{"compound": "cubic Cu (copper)", "space_group": "Fm-3m", "system": "free-standing (111) nanofilm (thickness 1.24 nm), 6 atomic layers, with 9 Cl atoms/nm² adsorbed in an ordered layer on the top face, 300 K, current along [10-1], by projection on atomic spheres", "method": "r²SCAN", "remark": "the adsorbed atoms are so close that they probably repel and overlap", "share of the ballistic conductance (layer 6 from the top) [%]": 16.3}
{"compound": "hexagonal Re (rhenium)", "space_group": "P6_3/mmc", "system": "free-standing (0001) nanofilm (thickness 2.9 nm), 13 atomic layers, 300 K, current along [11-20], by projection on atomic spheres", "method": "r²SCAN", "remark": "a lower magnetic state may have been missed", "share of the ballistic conductance (layer 7 from the top) [%]": 8.6}
{"compound": "orthorhombic Ni2Si (dinickel silicide)", "space_group": "Pnma", "system": "free-standing (001) nanofilm (thickness 1.75 nm), 30 atomic layers, both faces Ni-terminated and cut 0.64 Å above the next Si layer, 300 K, current along [010], by projection on atomic spheres", "method": "r²SCAN", "share of the ballistic conductance (layer 13 from the top, Ni) [%]": 4.7, "share of the ballistic conductance (layer 14 from the top, Si) [%]": 0.7, "share of the ballistic conductance (layer 15 from the top, Ni) [%]": 4.5}
{"compound": "Ir", "space_group": "Fm-3m", "system": "free-standing 3.95 nm thick (110) film, 29 atomic layers, 300 K, current along [1-10], by projection on atomic spheres", "method": "r²SCAN", "remark": "a lower magnetic state may have been missed", "share of the ballistic conductance (layer 13 from the top) [%]": 3.3, "share of the ballistic conductance (layer 14 from the top) [%]": 3.4, "share of the ballistic conductance (layer 15 from the top) [%]": 3.5}
{"compound": "cubic Pt (platinum)", "space_group": "Fm-3m", "system": "free-standing (111) nanofilm (thickness 0.68 nm), 3 atomic layers, with 7.5 N atoms/nm² adsorbed in an ordered layer on the top face, 300 K, current along [10-1], by projection on atomic spheres", "method": "PBEsol", "remark": "the adsorbed layer is unstable against desorbing as molecules", "share of the ballistic conductance (on the adsorbed N) [%]": 3.0, "share of the ballistic conductance (layer 1 from the top) [%]": 17.9, "share of the ballistic conductance (layer 2 from the top) [%]": 38.0, "share of the ballistic conductance (layer 3 from the top) [%]": 41.0}
{"compound": "TaAs", "space_group": "I41md", "system": "free-standing 1.17 nm thick (001) film, 8 atomic layers, unlike faces with the top one Ta-terminated, with 8.4 N atoms/nm² adsorbed in an ordered layer on the top face, 300 K, current along the less conductive in-plane <100> axis, by projection on atomic spheres", "method": "r²SCAN", "share of the ballistic conductance (layer 6 from the top, As) [%]": 3.1, "share of the ballistic conductance (layer 7 from the top, Ta) [%]": 13.7, "share of the ballistic conductance (layer 8 from the top, As) [%]": 12.8}
{"compound": "hexagonal Co (cobalt metal)", "space_group": "P6_3/mmc", "system": "free-standing (11-20) nanofilm (thickness 1.1 nm), 9 atomic layers, 300 K, current along [0001], by projection on atomic spheres", "method": "PBEsol", "remark": "a lower magnetic state may have been missed", "share of the ballistic conductance (layer 1 from the top) [%]": 10.2, "share of the ballistic conductance (layer 2 from the top) [%]": 10.2, "share of the ballistic conductance (layer 3 from the top) [%]": 11.9, "share of the ballistic conductance (layer 4 from the top) [%]": 11.7, "share of the ballistic conductance (layer 5 from the top) [%]": 11.9}